La5NiGe2 (space group No. 55) by DFT (r2SCAN) => electrons per atom (filled shells, Ge 4s) 1.4, band centre from the Fermi level (filled shells, Ge 4s) -7.75 eV, electrons per atom (filled shells, Ge 4p) 3.0, band centre from the Fermi level (filled shells, Ge 4p) -1.57 eV